First-principles data

Crystal & Symmetry & System & Theory & Average volume per atom [Å³ per atom] \\
\hline
tetragonal Ni2YB2C & I4/mmm, No. 139 & - & DFT (PBE) & 10.9 \\
zinc-blende Si0.5Ge0.5 & - & +1.2% biaxial strain parallel to (110) & Tersoff (force field) & 21.6 \\